{"formula": "cubic Sc2O3", "sg": "#206", "case": "Al replacing Sc (Al_Sc), charge 0, on the Sc site with 6 O at 2.12 Å, atom: O with 1 Al at 1.97 Å and 3 Sc at 2.10 to 2.16 Å, 2.0 Å from the defect", "xc": "HSE06 ΔSCF on r2SCAN geometries", "remark": "such values missed their lab check", "O 1s core-level shift relative to the perfect crystal [eV]": -0.03}
{"formula": "reaction of MoOCl3 with SiHCl3 to form MoO(SiCl3)Cl2 and HCl in the gas phase", "xc": "PBE0-D3(BJ)//ωB97X-D3(BJ)", "remark": "not checked against measurements", "H(TS) − H(separated reactants) at 298 K on the doublet (S = 1/2) surface [kJ mol⁻¹]": 100.2}